Calculated properties

With r2SCAN+rVV10, we obtain for a single cobalt adatom on Ru(0001) whose surface layer is a quarter Cu (remark: this method missed its lab check on metal adatoms; the slab's magnetism may be an artefact; the added element's arrangement is assumed) an adsorption energy from the free atom (negative if bound) of -4.038 eV.
With r2SCAN, we obtain for Ir-site Zn in amorphous Ir$_{45}$Ta$_{55}$ (site-averaged) (remark: this method missed its lab check; a learned potential made the glass; only 2 sites gave a value; sites were chosen for an easy hop of the host's atom) an activation energy of the vacancy hop relative to Ir's own (barrier difference less binding) of -0.02 eV.